CrNiP2 (P63/mmc) / r²SCAN / bulk modulus 130 GPa